DFT results

## reaction Al(N(CH3)2)3* → Al(N(CH3)2)2* + N(CH3)2* on Al/Sc-terminated Al3Sc(111) precovered with 2.0 (MeCp) per nm², 2.03 nm² surface supercell
harmonic transition-state theory on RPBE//rev-vdW-DF2 results
remark: the surface itself rearranges; may be too fast, as any rise to the separated fragments isn't counted; the reactant is unbound in this method, so this means little
log10 k_fwd (s⁻¹) at 200 °C: 8.1
log10 k_fwd (s⁻¹) at 300 °C: 9.0
log10 k_fwd (s⁻¹) at 400 °C: 9.5

## monoclinic HfO2 (P21/c), Te on O's site, charge -1, spin 1/2, on the O site with 3 Hf at a mean 2.08 Å, about C1 symmetry, nucleus: O with 4 Hf at 2.13 to 2.21 Å, 2.13 Å from the atom with the most spin
PBEsol on HSE06 geometries results
¹⁷O isotropic hyperfine coupling constant: 1.55 MHz
uniaxial hyperfine constant b of the oxygen-17 nucleus (A∥ = a + 2b): -2.79 MHz
¹⁷O nuclear quadrupole coupling e²Qq/h: -1.00 MHz
spin density integrated over the atom's Voronoi cell: 0.039 electrons